Calculated properties

Q: What does DFT (r2SCAN) give for W diffusion by exchange with a vacancy in hexagonal TaSi2 [P6_222] (substitutional on the Ta site, paired with V_Ta) (remark: not checked against measurements)?
A: The vacancy–solute binding energy, positive for attraction is 0.22 eV.

Task: estimate the optB86b-vdW on r2SCAN geometries result for Cu diffusion by exchange with a vacancy in cubic TaC [Fm-3m] (substitutional on the Ta site, paired with V_Ta) (remark: not checked against measurements).
Answer: vacancy–solute binding energy, positive for attraction -0.13 eV

Task: estimate the PBEsol on r2SCAN geometries result for Co diffusion by exchange with a vacancy in cubic RuAl [Pm-3m] (substitutional on the Ru site, paired with V_Ru) (remark: not checked against measurements).
Answer: vacancy–solute binding energy, positive for attraction 0.00 eV

Q: What does RPBE on r2SCAN geometries give for Cu diffusion by exchange with a vacancy in cubic NbC [Fm-3m] (substitutional on the C site, paired with V_C) (remark: not checked against measurements; the ideal crystal is unstable in this method)?
A: The vacancy–solute binding energy, positive for attraction is -0.04 eV.

Q: What does DFT (r2SCAN) give for Cu diffusion by exchange with a vacancy in cubic NiAl [Pm-3m] (substitutional on the Al site, paired with V_Al) (remark: not checked against measurements)?
A: The vacancy–solute binding energy, positive for attraction is 0.08 eV.

Task: estimate the DFT (r2SCAN) result for Ga diffusion by exchange with a vacancy in cubic Al3Sc [Pm-3m] (substitutional on the Al site, paired with V_Al) (remark: not checked against measurements).
Answer: vacancy–solute binding energy, positive for attraction 0.10 eV

Q: What does optB86b-vdW on r2SCAN geometries give for Co diffusion by exchange with a vacancy in cubic ZrN [Fm-3m] (substitutional on the Zr site, paired with V_Zr) (remark: not checked against measurements)?
A: The vacancy–solute binding energy, positive for attraction is 0.11 eV.

Task: estimate the optB86b-vdW on r2SCAN geometries result for Mo diffusion by exchange with a vacancy in cubic CoSi2 [Fm-3m] (substitutional on the Co site, paired with V_Co) (remark: not checked against measurements; a structure wasn't relaxed in its final electronic state).
Answer: vacancy–solute binding energy, positive for attraction 0.85 eV

Q: What does DFT (r2SCAN) give for Al migration by the vacancy mechanism in TiN [Fm-3m] (on N's site, paired with a vacancy of N) (remark: not checked against measurements)?
A: The vacancy–solute binding energy, positive for attraction is 0.21 eV.

Q: What does optB86b-vdW on r2SCAN geometries give for Cu diffusion by exchange with a vacancy in hexagonal V2AlC [P6_3/mmc] (substitutional on the Al site, paired with V_Al) (remark: not checked against measurements)?
A: The vacancy–solute binding energy, positive for attraction is -0.10 eV.

Q: What does RPBE on r2SCAN geometries give for Ru migration by the vacancy mechanism in MoC [P-6m2] (on C's site, paired with a vacancy of C) (remark: not checked against measurements; may not be converged with the cell's size; the host rearranges differently round the pair and the lone vacancy)?
A: The vacancy–solute binding energy, positive for attraction is 1.30 eV.

Task: estimate the RPBE on r2SCAN geometries result for Mo migration by the vacancy mechanism in W2C [P-31m] (on W's site, paired with a vacancy of W) (remark: not checked against measurements).
Answer: vacancy–solute binding energy, positive for attraction 0.07 eV

Q: What does PBEsol on r2SCAN geometries give for Ag migration by the vacancy mechanism in Ti2AlC [P63/mmc] (on Al's site, paired with a vacancy of Al) (remark: not checked against measurements)?
A: The vacancy–solute binding energy, positive for attraction is 0.15 eV.

Q: What does PBEsol on r2SCAN geometries give for Ti diffusion by exchange with a vacancy in cubic HfN [Fm-3m] (substitutional on the Hf site, paired with V_Hf) (remark: not checked against measurements)?
A: The vacancy–solute binding energy, positive for attraction is 0.05 eV.

Task: estimate the RPBE on r2SCAN geometries result for Si migration by the vacancy mechanism in Nb2N [P-31m] (on Nb's site, paired with a vacancy of Nb) (remark: not checked against measurements).
Answer: vacancy–solute binding energy, positive for attraction 0.83 eV

Task: estimate the DFT (r2SCAN) result for Cu diffusion by exchange with a vacancy in cubic RuTi [Pm-3m] (substitutional on the Ti site, paired with V_Ti) (remark: not checked against measurements; may not be converged with the cell's size).
Answer: vacancy–solute binding energy, positive for attraction -0.32 eV

Q: What does optB86b-vdW on r2SCAN geometries give for Zr migration by the vacancy mechanism in CuAl2 [I4/mcm] (on Al's site, paired with a vacancy of Al) (remark: not checked against measurements)?
A: The vacancy–solute binding energy, positive for attraction is 1.18 eV.

Q: What does RPBE on r2SCAN geometries give for W diffusion by exchange with a vacancy in hexagonal ZrB2 [P6/mmm] (substitutional on the Zr site, paired with V_Zr) (remark: not checked against measurements; may not be converged with the cell's size)?
A: The vacancy–solute binding energy, positive for attraction is 0.66 eV.

Task: estimate the optB86b-vdW on r2SCAN geometries result for Co migration by the vacancy mechanism in V2N [P-31m] (on V's site, paired with a vacancy of V) (remark: not checked against measurements).
Answer: vacancy–solute binding energy, positive for attraction 0.48 eV

Q: What does PBEsol on r2SCAN geometries give for Si diffusion by exchange with a vacancy in tetragonal Ti2N [P4_2/mnm] (substitutional on the Ti site, paired with V_Ti) (remark: not checked against measurements)?
A: The vacancy–solute binding energy, positive for attraction is 0.50 eV.

Q: What does PBEsol on r2SCAN geometries give for Co migration by the vacancy mechanism in TaN [P-6m2] (on Ta's site, paired with a vacancy of Ta) (remark: not checked against measurements)?
A: The vacancy–solute binding energy, positive for attraction is 0.42 eV.

Q: What does RPBE on r2SCAN geometries give for Li diffusion by exchange with a vacancy in orthorhombic TiSi2 [Fddd] (occupying the Si lattice site, associated with a missing Si atom, lattice constants in the order c > b > a) (remark: not checked against measurements)?
A: The vacancy–solute binding energy, positive for attraction is 0.43 eV.

Q: What does PBEsol on r2SCAN geometries give for Co diffusion by exchange with a vacancy in hexagonal Ti3SiC2 [P6_3/mmc] (substitutional on the Si site, paired with V_Si) (remark: not checked against measurements; the host rearranges differently round the pair and the lone vacancy)?
A: The vacancy–solute binding energy, positive for attraction is 0.18 eV.

Task: estimate the optB86b-vdW on r2SCAN geometries result for Al diffusion by exchange with a vacancy in orthorhombic Mo2C [Pbcn] (replacing molybdenum, paired with a molybdenum vacancy, with a < c < b) (remark: not checked against measurements).
Answer: vacancy–solute binding energy, positive for attraction 0.10 eV